Computed values

With DFT-PBE, we obtain for the (100) surface of SnSi (tin silicide) (space group I-4m2) (10.7 Å thick film) an electronic DOS in a window of about ±0.2 eV centered on the Fermi energy of 0.453 states/eV per atom.

Calculations on ZnSnBi2 intermetallic (space group R3m) with WC yield an electronic DOS in a window of about ±0.4 eV centered on the Fermi energy of 0.205 states/eV per atom.

With DFT-PBE, we obtain for GeSi3 (space group P21/m) a shortest distance between non-H atoms of 2.369 Å.

Calculations on Mn substituting for Fe in FeGa3 (space group P42/mnm) (12.5% Mn) with DFT (LDA) yield a total spin moment ms of the cell of 1 μB and a largest single-site spin moment (m_max) of 0.980 μB.

With rev-vdW-DF2, we obtain for a sheet of SnBiSbTe4 (space group R3m) (2 layers) (remark: doubtful) an ionization potential of 4.96 eV.

With PBE+D3(BJ), we obtain for AsP(11-20) (space group R3m) (12.7 Å thick film) (remark: doubtful: it includes the strain energy of another functional's geometry) a surface energy σ of 0.94 J m-2.

With DFT (LDA), we obtain for a 2D slab of α-PbO (2 monolayers) a computed electronic band gap of 1.98 eV. In the lab, bulk PbO (tetragonal, P4/nmm) shows a band gap of 1.9 eV (indirect).

With DFT-PBE, we obtain for InGaAl3As5 (indium gallium aluminum arsenide) (space group Cm) a direction-averaged hole mass mh (harmonic mean) of 0.354 m_e.